Computed values

Q: What does DFT (PBEsol) give for a neutral zinc vacancy defect in MgZnSiO$_{4}$ (Imma) (28-atom host supercell)?
A: The net spin magnetization integrated over the cell is 2 μ_B and the largest atomic spin magnetic moment is 0.190 μ_B.

Task: estimate the DFT-LDA result for cubic Laves phase SrPd$_{2}$ (Fd$\bar{3}$m).
Answer: electronic DOS in a window of about ±0.4 eV centered on the Fermi energy 0.470 states/eV per atom

Q: What does DFT-LDA give for the (010) face of TiMoPt$_{2}$Ni$_{2}$ (Cm) (5.5 Å slab) (remark: doubtful: it includes the strain energy of another functional's geometry)?
A: The specific surface energy is 2.88 J m⁻².

Q: What does DFT-LDA give for neutral antisite silicon on the platinum sublattice in PtPdSi$_{2}$ (Pmn2$_{1}$) (+1.6% biaxial strain in the (001) plane of the ordered structure, 32-atom supercell, referenced to the pure elements)?
A: The ΔE$_{f}$ is 3.07 eV.

Q: What does r²SCAN0+D4 give for the (11$\bar{2}$0) face of In$_{2}$GaAl$_{2}$P$_{5}$ (R3m) (6.0 Å slab)?
A: The calculated band gap is 2.09 eV.

Task: estimate the DFT (PBEsol) result for CsCaBrCl2 (P4/mmm).
Answer: ε$_{∞}$ (isotropic average) 2.838, long-wavelength refractive index n$_{∞}$ averaged over polarisation directions 1.685 and birefringence (n$_{e}$ − n$_{o}$) 0.014

Q: What does DFT (PBEsol) give for Tl (Im-3m)?
A: The calculated band gap is 0.00 eV.
In the lab, Tl (hexagonal) shows a band gap of 0 eV (metallic, no gap).

Q: What does DFT (PBE) give for a neutral indium vacancy defect in Ba$_{4}$In$_{2}$S$_{5}$Te$_{2}$ (P4/mbm) (26-atom host supercell)?
A: The net spin magnetization integrated over the cell is 2.931 μ_B and the largest atomic spin magnetic moment is 0.283 μ_B.

Task: estimate the SevenNet-0 (machine-learned potential) result for a neutral In vacancy (site 3 of 4) in In4AlAs2Sb3 (Cm) (30-atom cell, from the pure elements).
Answer: ΔE$_{f}$ 1.09 eV

Task: estimate the MACE-MPA-0 (machine-learned potential) result for Ta$_{2}$NbN$_{3}$ (P$\bar{6}$).
Answer: ΔH$_{f}$ -1.01 eV/atom

Task: estimate the HSE06 hybrid DFT result for the (100) surface of ZrO2 (P42/nmc) (7.2 Å film).
Answer: calculated lowest direct bandgap 5.135 eV
In the lab, ZrO2 (tetragonal, P42/nmc) shows a smallest direct gap of 5.87 eV (film, nanostructure, 5 nm layers in Al2O3 nanolaminate, Al2O3 absorption subtracted, optical transmission and reflection).

Q: What does HSE06 hybrid DFT give for a free-standing 2D crystal of Sb$_{2}$OTe$_{2}$ (C2/m) (thickness 1 layer)?
A: The calculated band gap is 1.39 eV.

Q: What does DFT (PBE) give for copper on the manganese site (next to 4 Ni and 8 Pd) in Mn$_{2}$Pd$_{3}$Ni$_{3}$ (P$\bar{4}$m2) (1 out of 8)?
A: The electronic DOS in a window of about ±0.4 eV centered on the Fermi energy is 0.985 states/eV per atom, the spin polarization P close to the Fermi level is -20.95 %, the net spin magnetization integrated over the cell is 36.28 μ_B and the largest atomic spin magnetic moment is 3.757 μ_B.

Q: What does DFT (PBE) give for the (10-10) surface of anti-CdI2-type Ti2O (P-3m1) (7.7 Å film)?
A: The electronic DOS in a window of about ±0.2 eV centered on the Fermi energy is 1.473 states/eV per atom.

Q: What does MACE-MPA-0 (machine-learned potential) give for Cd2SnSiO6 (R3)?
A: The aggregate shear-wave velocity V$_{S}$ is 2.984 km/s and the θ$_{D}$ from the mean sound velocity is 437.6 K.

Task: estimate the HSE03 result for a free-standing 2D crystal of copper tungsten sulfide.
Answer: ionization energy 6.29 eV

Q: What does DFT (PBEsol) give for Co$_{2}$Pt$_{3}$Ni (C2/m)?
A: The mean atomic volume is 13.0 Å^3/atom.

Task: estimate the DFT (PBE) result for neutral antisite zirconium on the hafnium sublattice in HfZrC$_{2}$ (R$\bar{3}$m) (pure-element reservoirs, 28-atom supercell) (remark: doubtful: it includes the strain energy of another functional's geometry).
Answer: ΔE$_{f}$ 0.09 eV

Task: estimate the DFT (PBE) result for the (11$\bar{2}$0) face of Sn$_{2}$CGe (P3m1) (3.9 Å slab).
Answer: mean NN distance 2.219 angstrom, extent of the slab's atomic coordinates along the surface normal 3.311 angstrom and smallest interatomic separation 2.069 angstrom

Q: What does r2SCAN meta-GGA give for Sn$_{3}$Ge$_{2}$ (Cm)?
A: The lattice parameter a is 7.608 angstrom, the unit cell dimension b is 4.423 angstrom, the unit cell dimension c is 18.09 angstrom, the crystal density is 5.521 g/cm3, the mean NN distance is 2.633 angstrom and the average nearest-neighbor distance around Ge (CN = 4) is 2.650 angstrom.

Q: What does DFT (PBEsol) give for Ga substituting for Sn in SnGe4C (P3m1) (1 in 4)?
A: The electronic DOS in a window of about ±0.4 eV centered on the Fermi energy is 0.189 states/eV per atom.

Task: estimate the DFT (PBEsol) result for PTaO$_{2}$Se$_{2}$ (Pm).
Answer: mean atomic volume 19.4 Å^3/atom

Task: estimate the B3LYP result for a neutral magnesium vacancy defect (next to 3 S and 1 Se) in Mg$_{2}$HgS$_{2}$Se (P3m1) (24-atom host supercell) (remark: doubtful: the moment doesn't fit the electron count, so bands are partly filled on this k-mesh).
Answer: calculated width of the largest electronic gap close to E$_{F}$ 1.627 eV, calculated energy gap between occupied and unoccupied states 0.000 eV, net spin magnetization integrated over the cell 1 μ_B and largest atomic spin magnetic moment 0.178 μ_B

Task: estimate the r²SCAN+D3(BJ) result for a sheet of InS (P63/mmc) (2 layers).
Answer: cleaving energy 0.26 J m⁻²

Task: estimate the HSE06@PBE result for the (100) face of AlGaAs$_{2}$ (P$\bar{4}$m2) (6.1 Å slab).
Answer: calculated lowest direct bandgap 1.351 eV

Task: estimate the PBEsol+D3 result for a neutral oxygen vacancy defect (next to 3 Si) in SnSi$_{3}$O$_{8}$ (Cmmm) (pure-element reservoirs, 24-atom supercell) (remark: doubtful: it includes the strain energy of another functional's geometry).
Answer: ΔE$_{f}$ 6.30 eV

Q: What does DFT (PBE) give for the (11$\bar{2}$0) face of In$_{2}$AlAs$_{3}$ (P3m1) (8.5 Å slab)?
A: The mean NN distance is 2.560 angstrom, the extent of the slab's atomic coordinates along the surface normal is 7.188 angstrom and the smallest interatomic separation is 2.457 angstrom.

Task: estimate the DFT (PBEsol) result for the (100) face of NbMoSi$_{4}$ (Cmmm) (6.9 Å slab).
Answer: electronic DOS in a window of about ±0.2 eV centered on the Fermi energy 0.762 states/eV per atom

Q: What does GW (G0W0 from PBEsol) give for yttrium orthoaluminate (R$\bar{3}$c)?
A: The calculated band gap is 7.24 eV.

Q: What does PET-OMat-S (machine-learned potential) give for Ta4CuPt3Al8 (Immm)?
A: The maximum phonon frequency at Γ (simulation cell) is 315.6 cm⁻¹.

Q: What does DFT-LDA give for the (010) surface of Ga3As2Sb (Imm2) (6.3 Å film) (remark: doubtful: the gap is so narrow that the bands may be crossed or inverted)?
A: The calculated band gap is 0.06 eV.

Task: estimate the r²SCAN+D3(BJ) result for the (11$\bar{2}$0) face of InAlPSb (R3m) (4.3 Å slab).
Answer: conduction band minimum below the vacuum level 3.59 eV